First-principles data

| formula | case | theory | remark | result |
|---|---|---|---|---|
| amorphous oxide of In and Ga in the atomic ratio 1:1 | H on metal at an O vacancy holding one H (charge +1) | HSE06 on r2SCAN geometries | such values missed their lab check, which had only other elements; a learned potential made the glass; some sites aren't minima in HSE06; some sites include a lasting rearrangement of the glass | size of the quadrupole coupling C_Q of ²H (mean over the 14 sites where it's bonded to 1 In and 1 Ga) 0.072 MHz |
| amorphous oxide of In and Zn in the atomic ratio 1:5 | H on metal at an O vacancy holding one H (charge -1; with two electrons trapped on metals) | r²SCAN | such values missed their lab check, which had only other elements; a learned potential made the glass; most sites may ionize in a larger cell; some sites include a lasting rearrangement of the glass; most sites are probably less stable than at charge +1 | size of the quadrupole coupling C_Q of ²H (mean over 19 sites) 0.055 MHz; size of the quadrupole coupling C_Q of ²H (lowest of 19 sites) 0.031 MHz; size of the quadrupole coupling C_Q of ²H (highest of 19 sites) 0.088 MHz; scatter (1σ) of the size of the quadrupole coupling C_Q of ²H (over 19 sites) 0.017 MHz; size of the quadrupole coupling C_Q of ²H (mean over the 7 sites where it's bonded to 2 Zn) 0.067 MHz; size of the quadrupole coupling C_Q of ²H (mean over the 7 sites where it's bonded to 3 Zn) 0.050 MHz |
| InGaZnO4 in the amorphous phase | hydroxyl's H at interstitial H (charge +1) | r²SCAN | such values missed their lab check, which had only other elements; a learned potential made the glass; some sites aren't minima in HSE06; some sites include a lasting rearrangement of the glass | size of the quadrupole coupling C_Q of ²H (mean over the 4 sites where its O is bonded to 2 In) 0.252 MHz; size of the quadrupole coupling C_Q of ²H (mean over the 7 sites where its O is bonded to 2 In and 1 Ga) 0.261 MHz; size of the quadrupole coupling C_Q of ²H (mean over the 9 sites where its O is bonded to 1 In and 1 Ga) 0.194 MHz |
| a-In–Ga–Zn–O with cation ratio In:Ga:Zn = 1:3:2 | hydroxyl's H at interstitial H (charge -1; with two electrons trapped on metals) | r²SCAN | such values missed their lab check, which had only other elements; a learned potential made the glass; some sites may ionize in a larger cell; some sites include a lasting rearrangement of the glass; most sites are probably less stable than at charge +1 | size of the quadrupole coupling C_Q of ²H (mean over 33 sites) 0.250 MHz; size of the quadrupole coupling C_Q of ²H (lowest of 33 sites) 0.106 MHz; size of the quadrupole coupling C_Q of ²H (highest of 33 sites) 0.302 MHz; scatter (1σ) of the size of the quadrupole coupling C_Q of ²H (over 33 sites) 0.048 MHz; size of the quadrupole coupling C_Q of ²H (mean over the 8 sites where its O is bonded to 1 Ga and 1 Zn) 0.270 MHz; size of the quadrupole coupling C_Q of ²H (mean over the 7 sites where its O is bonded to 1 In, 1 Ga and 1 Zn) 0.240 MHz |
| amorphous oxide of In and Ga in the atomic ratio 1:2 | H on metal at an O vacancy holding one H (charge +1) | LAK on r2SCAN geometries | such values missed their lab check, which had only other elements; a learned potential made the glass; some sites aren't minima in HSE06; some sites include a lasting rearrangement of the glass | size of the quadrupole coupling C_Q of ²H (mean over the 3 sites where it's bonded to 2 In and 1 Ga) 0.063 MHz; size of the quadrupole coupling C_Q of ²H (mean over the 7 sites where it's bonded to 1 In and 1 Ga) 0.072 MHz |
| amorphous oxide of In and Zn in the atomic ratio 2:1 | hydroxyl's H at interstitial H (charge -1; with two electrons trapped on metals) | HSE06 on r2SCAN geometries | such values missed their lab check, which had only other elements; a learned potential made the glass; most sites may ionize in a larger cell; some sites aren't minima in HSE06; most sites include a lasting rearrangement of the glass; most sites are probably less stable than at charge +1 | size of the quadrupole coupling C_Q of ²H (mean over 33 sites) 0.250 MHz; size of the quadrupole coupling C_Q of ²H (lowest of 33 sites) 0.197 MHz; size of the quadrupole coupling C_Q of ²H (highest of 33 sites) 0.309 MHz; scatter (1σ) of the size of the quadrupole coupling C_Q of ²H (over 33 sites) 0.028 MHz; size of the quadrupole coupling C_Q of ²H (mean over the 6 sites where its O is bonded to 2 In) 0.251 MHz; size of the quadrupole coupling C_Q of ²H (mean over the 7 sites where its O is bonded to 2 In and 1 Zn) 0.249 MHz |
| In2O3 in the amorphous phase | H on metal at an O vacancy holding two H (charge 0) | HSE06 on r2SCAN geometries | such values missed their lab check, which had only other elements; a learned potential made the glass; some sites aren't minima in HSE06; some sites include a lasting rearrangement of the glass | size of the quadrupole coupling C_Q of ²H (mean over 14 sites) 0.051 MHz; size of the quadrupole coupling C_Q of ²H (lowest of 14 sites) 0.020 MHz; size of the quadrupole coupling C_Q of ²H (highest of 14 sites) 0.070 MHz; scatter (1σ) of the size of the quadrupole coupling C_Q of ²H (over 14 sites) 0.012 MHz; size of the quadrupole coupling C_Q of ²H (mean over the 8 sites where it's bonded to 2 In) 0.056 MHz; size of the quadrupole coupling C_Q of ²H (mean over the 4 sites where it's bonded to 3 In) 0.040 MHz |
| a-In–Ga–Zn–O with cation ratio In:Ga:Zn = 2:2:1 | hydroxyl's H at interstitial H (charge +1) | HSE06 on r2SCAN geometries | such values missed their lab check, which had only other elements; a learned potential made the glass; some sites include a lasting rearrangement of the glass | size of the quadrupole coupling C_Q of ²H (mean over the 4 sites where its O is bonded to 3 In) 0.220 MHz |
| amorphous oxide of Ga and Zn in the atomic ratio 1:2 | H on metal at an O vacancy holding two H (charge +2) | r²SCAN | such values missed their lab check, which had only other elements; a learned potential made the glass; some sites include a lasting rearrangement of the glass | size of the quadrupole coupling C_Q of ²H (mean over 7 sites) 0.059 MHz; size of the quadrupole coupling C_Q of ²H (lowest of 7 sites) 0.030 MHz; size of the quadrupole coupling C_Q of ²H (highest of 7 sites) 0.081 MHz; scatter (1σ) of the size of the quadrupole coupling C_Q of ²H (over 7 sites) 0.017 MHz |
| a-In–Ga–Zn–O with cation ratio In:Ga:Zn = 4:1:1 | H on metal at an O vacancy holding one H (charge -1; with two electrons trapped on metals) | LAK on r2SCAN geometries | such values missed their lab check, which had only other elements; a learned potential made the glass; most sites may ionize in a larger cell; some sites aren't minima in HSE06; some sites include a lasting rearrangement of the glass; most sites are probably less stable than at charge +1 | size of the quadrupole coupling C_Q of ²H (mean over 23 sites) 0.062 MHz; size of the quadrupole coupling C_Q of ²H (lowest of 23 sites) 0.029 MHz; size of the quadrupole coupling C_Q of ²H (highest of 23 sites) 0.099 MHz; scatter (1σ) of the size of the quadrupole coupling C_Q of ²H (over 23 sites) 0.018 MHz; size of the quadrupole coupling C_Q of ²H (mean over the 3 sites where it's bonded to 1 In) 0.064 MHz; size of the quadrupole coupling C_Q of ²H (mean over the 6 sites where it's bonded to 2 In) 0.063 MHz |
| amorphous Ga2O3 | H on metal at an O vacancy holding two H (charge 0) | r²SCAN | such values missed their lab check, which had only other elements; a learned potential made the glass | size of the quadrupole coupling C_Q of ²H (mean over 16 sites) 0.078 MHz; size of the quadrupole coupling C_Q of ²H (lowest of 16 sites) 0.050 MHz; size of the quadrupole coupling C_Q of ²H (highest of 16 sites) 0.106 MHz; scatter (1σ) of the size of the quadrupole coupling C_Q of ²H (over 16 sites) 0.015 MHz; size of the quadrupole coupling C_Q of ²H (mean over the 5 sites where it's bonded to 1 Ga) 0.078 MHz; size of the quadrupole coupling C_Q of ²H (mean over the 10 sites where it's bonded to 2 Ga) 0.079 MHz |
| amorphous oxide of In and Ga in the atomic ratio 1:5 | H on metal at an O vacancy holding two H (charge 0) | LAK on r2SCAN geometries | such values missed their lab check, which had only other elements; a learned potential made the glass; some sites include a lasting rearrangement of the glass | size of the quadrupole coupling C_Q of ²H (mean over the 4 sites where it's bonded to 1 In and 1 Ga) 0.066 MHz |
| amorphous In-Ga-Zn oxide (In:Ga:Zn = 2:3:1) | H on metal at an O vacancy holding one H (charge +1) | LAK on r2SCAN geometries | such values missed their lab check, which had only other elements; a learned potential made the glass; some sites include a lasting rearrangement of the glass | size of the quadrupole coupling C_Q of ²H (mean over 24 sites) 0.068 MHz; size of the quadrupole coupling C_Q of ²H (lowest of 24 sites) 0.027 MHz; size of the quadrupole coupling C_Q of ²H (highest of 24 sites) 0.103 MHz; scatter (1σ) of the size of the quadrupole coupling C_Q of ²H (over 24 sites) 0.019 MHz; size of the quadrupole coupling C_Q of ²H (mean over the 3 sites where it's bonded to 2 Ga) 0.077 MHz; size of the quadrupole coupling C_Q of ²H (mean over the 15 sites where it's bonded to 1 In and 1 Ga) 0.074 MHz |